DFT results

Crystal; Space group; System; Theory; Ionization energy [eV]
ordered Ge0.5Si0.5O2(110) surface; C2221, orthorhombic; film thickness 5.0 Å; DFT-LDA; 8.7